Q: What does transition-state theory on r²SCAN+rVV10 give for the reaction C2H5* → H* + C2H4(g) (β-hydride elimination; the group's β H atom goes to a surface Ga atom that is two bonds from its site) at two bonded surface atoms (Ga-C2H5 and bare As) on otherwise clean GaAs(111)A-2×2 (1.66 nm² cell) (remark: not checked against measurements)?
A: The log10 of the rate constant of crossing the barrier in s⁻¹ (400 °C) is 0.8, the log10 of the rate constant of crossing the barrier in s⁻¹ (550 °C) is 3.0 and the log10 of the rate constant of crossing the barrier in s⁻¹ (700 °C) is 4.6.

Task: estimate the r2SCAN result for Mg-substituted polar orthorhombic HfO2 with Mg on 9.38% of cation sites and 4.69% of the O sites vacant to compensate it (σ = 0, Hf29Mg3O61 SQS (one configuration), monodomain, direction 1 = longest axis, direction 3 = +P defined from the fluorite structure) (remark: not checked against measurements).
Answer: elastic constant C11 331 GPa, elastic constant C22 377 GPa, elastic constant C33 379 GPa, elastic constant C23 122 GPa, elastic constant C13 102 GPa and elastic constant C12 130 GPa

Task: estimate the B2GP-PLYP-D3(BJ)//ωB97X-D3(BJ) result for the gas-phase dissociative ionization e⁻ + Si(OtBu)2 → Si(OtBu) + OtBu⁺ (rearranged) + 2 e⁻ (remark: not checked against measurements).
Answer: thermochemical threshold energy at 0 K 10.64 eV

Q: What does r²SCAN+rVV10 give for Pt grown pseudomorphically on Ag(111) (1-monolayer film)?
A: The work function is 5.83 eV, the shortest distance from the first layer to substrate Ag is 2.81 Å, the Bader charge per atom of the first layer is -0.17 e, the magnitude of the top layer's Hirshfeld spin moment per atom is 0.00 μB and the top layer's d-band centre relative to the Fermi level is -1.80 eV.